DFT results

Within r2SCAN, Li4Pu3TiS8 in C2/m is found to have a site moments (Ti) of 0.88 μB.